First-principles data

1. In7GeIrO8 (space group F-43m, no. 216), F atom occupying an O lattice site, Wyckoff 16e, x = 0.6, y = 0.6, z = 0.6: DFT-HSE06 transition level above valence band (+1/0) 1.38 eV, transition level below conduction band (+1/0) 0.00 eV